Calculated properties

[DFT-PBEsol] CuAg3Zn2Si2S8 [P1, triclinic], under uniaxial strain of +2% in the [010] direction, other dimensions fixed: hole conductivity effective mass (directional harmonic mean) = 0.745 m0, strain-induced change in total energy = 2.467 meV/atom, axial stress under uniaxial loading (tensile positive) = 2.127 GPa
[r2SCAN+D3(BJ)] Mo2W2S7Te [P3m1, trigonal], uniaxial strain ∥ [11-20]: +0.8%: hole conductivity effective mass (directional harmonic mean) = 1.106 m0, strain-induced change in total energy = 0.745 meV/atom, axial stress under uniaxial loading (tensile positive) = 1.687 GPa
[DFT (r2SCAN)] MgGeAl2In2O8 [Cm, monoclinic]: hole conductivity effective mass (directional harmonic mean) = 1.689 m0
[DFT-PBEsol] Lu2ScAlO6 [C2/m, monoclinic]: hole conductivity effective mass (directional harmonic mean) = 1.200 m0, Voigt–Reuss–Hill shear modulus = 72.20 GPa, Young's modulus (Voigt–Reuss–Hill average) = 191.4 GPa, VRH Poisson's ratio = 0.326, longitudinal acoustic velocity (polycrystalline average) = 5.972 km s⁻¹
[DFT (r2SCAN)] LiBa2CuSb2 [P-6m2, hexagonal]: hole conductivity effective mass (directional harmonic mean) = 0.151 m0
[v2-sregTM] V2MoO8 [Cmm2, orthorhombic]: hole conductivity effective mass (directional harmonic mean) = 1.958 m0, median of the optical transition energies = 4.528 eV
[DFT (LDA)] Li4OBr2 [I4/mmm], +2% biaxial strain in the (110) plane (remark: doubtful): hole conductivity effective mass (directional harmonic mean) = 2.081 m0
[GLLB-SC] Ta2Se5 [Pmmn, orthorhombic]: hole conductivity effective mass (directional harmonic mean) = 0.797 m0
[DFT-PBEsol] Rb2Ag2ZrSe4 [C222, orthorhombic], P = 2 GPa: hole conductivity effective mass (directional harmonic mean) = 0.821 m0, median of the optical transition energies = 4.718 eV
[WC] LaLiCdAs2 [P3m1, trigonal]: hole conductivity effective mass (directional harmonic mean) = 0.228 m0
[r2SCAN+D3(BJ)] C2H8ClN5O [P-1, triclinic], uniaxial strain ∥ [001]: -1.5% (remark: doubtful): hole conductivity effective mass (directional harmonic mean) = 3.923 m0
[vdW-DF] SnC2N2Se2 [P-1], at 3 GPa (remark: doubtful): hole conductivity effective mass (directional harmonic mean) = 0.797 m0